* AgCoF$_4$ (space group P2$_1$/c): r2SCAN+U shifted to the HSE06 gap direct absorption at 589 nm 45 per μm